Relaxed structures from a DFT study of these cases, among others:
- the reaction Ni* + F* + HNMe2(g) → Ni(NMe2)* + HF(g) at a top Ni atom (originally bonded to 5 F) on NiF2(110)
- the reaction Ni(NMe2)* + F* → Ni vacancy + NiF(NMe2)(g) at a top Ni atom (originally bonded to 5 F) on NiF2(110)
- the reaction Ni* + 2 F* → Ni vacancy + NiF2(g) at a top Ni atom (originally bonded to 5 F) on NiF2(110)
- the reaction Ni* + 2 F* + HNMe2(g) → Ni vacancy + NiF(NMe2)(g) + HF(g) at a top Ni atom (originally bonded to 5 F) on NiF2(110)
- the vacancy left by removing a top Ni atom (originally bonded to 5 F) and 2 F on NiF2(110)
- the etch reaction NiF2(s) + HNMe2(g) → NiF(NMe2)(g) + HF(g) of bulk NiF2 (P42/mnm)
- the reaction Ni* + F* + Ga(NMe2)3(g) → Ni(NMe2)* + GaF(NMe2)2(g) at a top Ni atom (originally bonded to 5 F) on NiF2(110)
- the reaction Ni* + 2 F* + Ga(NMe2)3(g) → Ni vacancy + NiF(NMe2)(g) + GaF(NMe2)2(g) at a top Ni atom (originally bonded to 5 F) on NiF2(110)

They can include metastable forms and reference structures, such as a clean host or a free molecule. Learned potentials proposed many of the starting structures, and made any amorphous part.

A slab (C2F71H6NNi36), relaxed in r2SCAN+rVV10 with the first 30 atoms held:
116
Lattice="11.2599 0 0 -3.6543 10.6504 0 0 0 30" pbc="T T F"
F 0.008 0.012 6.001
F 8.783 1.787 6
F 6.296 3.562 6.001
F 3.811 5.337 6.001
F 1.325 7.111 6
F -1.161 8.887 6.001
F 2.423 0.765 7.205
Ni 10.013 0.883 7.187
F 6.344 1 7.158
F -0.063 2.54 7.206
Ni 7.528 2.658 7.186
F 3.859 2.776 7.16
F 8.711 4.315 7.204
Ni 5.042 4.434 7.188
F 1.372 4.551 7.16
F 6.225 6.09 7.204
Ni 2.556 6.208 7.188
F -1.113 6.326 7.159
F 3.739 7.865 7.205
Ni 0.071 7.983 7.187
F 7.661 8.101 7.16
F 1.253 9.64 7.204
Ni -2.415 9.759 7.188
F 5.175 9.876 7.16
Ni 4.384 0.884 7.308
Ni 1.899 2.659 7.31
Ni -0.588 4.435 7.309
Ni 8.187 6.209 7.308
Ni 5.702 7.985 7.309
Ni 3.214 9.76 7.309
F 8.757 1.755 8.546
F 6.274 3.528 8.546
F 3.778 5.303 8.545
F -1.184 8.846 8.535
F 7.586 10.623 8.547
F 1.304 7.079 8.567
F 1.929 2.713 9.248
F 4.402 0.909 9.251
F -0.575 4.494 9.257
F 8.231 6.24 9.256
F 5.723 8.005 9.253
F 3.237 9.776 9.252
F 1.998 0.209 10.448
Ni 0.001 0.02 10.521
Ni 5.639 0.009 10.534
F 6.777 1.601 10.549
Ni 3.145 1.795 10.536
Ni 8.784 1.783 10.517
F -0.478 1.958 10.476
F 4.29 3.387 10.541
Ni 0.657 3.572 10.536
Ni 6.3 3.557 10.516
F 8.294 3.728 10.513
Ni 3.825 5.333 10.502
F 5.81 5.502 10.475
Ni 1.33 7.113 10.542
F 3.326 7.28 10.519
Ni -1.17 8.908 10.484
Ni 4.48 8.875 10.541
F 0.847 9.055 10.515
F 5.611 10.474 10.545
F 1.825 5.18 10.611
Ni -1.825 5.345 10.624
F -0.659 6.964 10.58
Ni 6.968 7.103 10.551
F 8.097 8.73 10.563
F 4.37 0.866 11.832
F 1.898 2.672 11.837
F -0.542 4.383 11.834
F 8.129 6.242 11.849
F 3.204 9.729 11.831
F 5.686 7.958 11.851
F -1.115 9.142 12.437
F 0.026 0.087 12.509
F 8.781 1.713 12.483
F 6.232 3.524 12.485
F 3.916 5.379 12.488
F 1.47 7.228 12.619
F -0.974 6.532 13.274
F 8.625 4.246 13.482
Ni 0.015 8.136 13.668
Ni 4.377 0.934 13.766
Ni 7.529 2.643 13.791
Ni 1.868 2.765 13.776
F 3.857 2.844 13.849
Ni 2.698 6.178 13.784
Ni 5.815 7.959 13.792
Ni 3.279 9.778 13.76
F 2.418 0.858 13.947
Ni 10.037 0.94 13.883
F 6.341 0.994 13.853
Ni 5.128 4.458 13.887
Ni -0.713 4.571 13.881
F 1.393 4.699 13.937
F 7.755 8.142 13.919
Ni -2.43 9.849 13.865
F 5.235 9.862 13.856
F -0.063 2.624 14.001
Ni 8.434 6.179 13.976
F 3.775 7.863 14
F 1.296 9.643 14.002
F 6.327 6.092 14.059
F 8.724 1.751 15.039
F -1.119 8.933 14.979
F -0.007 0.033 15.092
F 6.284 3.465 15.053
F 3.815 5.34 15.063
N -1.566 5.452 15.478
H 0.111 6.761 15.463
H 8.238 4.02 16.02
C -0.605 6.299 16.17
C 9.011 4.629 16.479
H -1.074 7.123 16.716
H -0.002 5.705 16.87
H 9.715 3.961 16.99
H 8.539 5.266 17.238

A slab (C2F71H6NNi36), relaxed in r2SCAN+rVV10 with the first 30 atoms held:
116
Lattice="11.2599 0 0 -3.6543 10.6504 0 0 0 30" pbc="T T F"
F 0.008 0.012 6.001
F 8.783 1.787 6
F 6.296 3.562 6.001
F 3.811 5.337 6.001
F 1.325 7.111 6
F -1.161 8.887 6.001
F 2.423 0.765 7.205
Ni 10.013 0.883 7.187
F 6.344 1 7.158
F -0.063 2.54 7.206
Ni 7.528 2.658 7.186
F 3.859 2.776 7.16
F 8.711 4.315 7.204
Ni 5.042 4.434 7.188
F 1.372 4.551 7.16
F 6.225 6.09 7.204
Ni 2.556 6.208 7.188
F -1.113 6.326 7.159
F 3.739 7.865 7.205
Ni 0.071 7.983 7.187
F 7.661 8.101 7.16
F 1.253 9.64 7.204
Ni -2.415 9.759 7.188
F 5.175 9.876 7.16
Ni 4.384 0.884 7.308
Ni 1.899 2.659 7.31
Ni -0.588 4.435 7.309
Ni 8.187 6.209 7.308
Ni 5.702 7.985 7.309
Ni 3.214 9.76 7.309
F -1.196 8.821 8.537
F 7.57 10.605 8.547
F 8.74 1.732 8.553
F 6.253 3.505 8.552
F 3.782 5.297 8.561
F 1.298 7.084 8.572
F 4.473 0.951 9.24
F 1.95 2.752 9.241
F -0.526 4.524 9.249
F 8.251 6.299 9.248
F 5.745 8.065 9.25
F 3.272 9.831 9.252
F 2.031 0.197 10.351
F -0.471 1.989 10.412
F 8.309 3.764 10.411
F 5.834 5.542 10.425
Ni 5.669 0.03 10.541
Ni 0.028 0.055 10.516
Ni 3.18 1.793 10.492
Ni 8.802 1.827 10.529
Ni 6.319 3.597 10.524
Ni 3.838 5.379 10.546
Ni 6.968 7.143 10.531
F 3.33 7.328 10.469
Ni -1.147 8.92 10.487
Ni 4.489 8.916 10.545
F 0.866 9.076 10.484
F 6.799 1.639 10.63
F 4.311 3.415 10.644
Ni 0.671 3.588 10.562
F 1.832 5.2 10.567
Ni -1.8 5.357 10.55
Ni 1.347 7.133 10.558
F 8.112 8.751 10.613
F 5.629 10.52 10.627
F -0.649 6.977 10.652
F 1.84 2.45 11.75
F 4.372 0.843 11.813
F -0.65 4.396 11.831
F 8.149 6.197 11.813
F 5.685 7.98 11.837
F 3.205 9.738 11.844
F -1.079 9.168 12.449
F 0.104 0.204 12.496
F 8.899 1.959 12.508
F 6.47 3.752 12.494
F 4.012 5.603 12.51
F 1.419 7.266 12.641
F 1.665 4.556 13.091
F -1.045 6.621 13.569
Ni 4.493 1.011 13.74
Ni 1.996 2.744 13.657
F 3.984 2.895 13.665
Ni 8.281 6.341 13.739
Ni 0.071 8.219 13.717
F 6.455 1.126 13.764
Ni 5.163 4.56 13.823
Ni -0.26 4.747 13.826
Ni 5.729 8.073 13.776
F 7.711 8.251 13.761
Ni 3.316 9.872 13.775
F 5.268 9.989 13.793
Ni 10.113 1.068 13.87
Ni 7.68 2.845 13.878
Ni -2.381 9.931 13.851
F 2.546 0.879 14.039
F 0.061 2.728 13.97
Ni 2.504 6.103 13.977
F 6.327 6.218 14.036
F 1.345 9.74 14.041
F 8.91 4.524 14.079
F 3.748 7.977 14.135
F 6.331 3.602 15.039
F -1.136 8.969 15.002
F 0.029 0.1 15.068
F 8.821 1.844 15.074
F 3.884 5.323 15.063
N 0.948 5.497 15.285
H 2.086 3.685 15.463
H -0.082 7.298 15.783
C 1.479 4.379 16.074
C 0.405 6.445 16.259
H 0.673 3.797 16.535
H 2.176 4.719 16.846
H -0.353 5.974 16.9
H 1.195 6.832 16.915

A molecule (C2FH6NNi, net moment 2 μB), relaxed in r2SCAN+rVV10:
11
C2FH6NNi
Ni -1.176 1.579 -0.301
F -1.962 3.003 -0.879
N -0.137 0.184 -0.023
C -0.385 -0.75 1.053
C 1.015 -0.172 -0.813
H -1.261 -0.46 1.634
H 0.475 -0.799 1.734
H -0.553 -1.762 0.662
H 1.168 0.547 -1.616
H 1.922 -0.2 -0.193
H 0.893 -1.169 -1.256

A molecule (C2FH6NNi), relaxed in r2SCAN+rVV10:
11
C2FH6NNi
Ni -1.329 -0.049 -1.435
F -1.918 0.678 -2.862
N -0.272 -0.178 -0.117
C -0.411 0.617 1.087
C 1.048 -0.765 -0.218
H -1.399 1.063 1.141
H 0.352 1.404 1.119
H -0.254 -0.022 1.965
H 1.145 -1.338 -1.135
H 1.219 -1.426 0.641
H 1.82 0.014 -0.186
